Simulation summary

r2SCAN+rVV10 gives the reaction In-O + CH3OH → In-OCH3 + H-O of one molecule with one In-O bond in In2O3 with an amorphous structure (at one 2.23 Å bond picked for a low transition state, with the attacked In bonded to 5 O, and the leaving O to 4 In at angles of 95°, 109° and 111° to the bond, in the product) (remark: a learned potential made the glass; other bonds change too; the molecule falls apart with no barrier) a Bader charge of the attacked In of 1.91 e, a Bader charge of the leaving O of -1.32 e, a Bader charge of the molecule's O of -1.22 e and a Bader charge of the transferred H of 0.65 e.